formula, symmetry, case, functional, mean atomic volume [Å³ per atom]
Nb₃V, #63, under uniaxial strain of -2% in the [001] direction, r2SCAN meta-GGA, 17
ordered Hf₀.₇₅Ti₀.₂₅Se₂, #166, under 1.5 GPa pressure, r2SCAN+D3(BJ), 24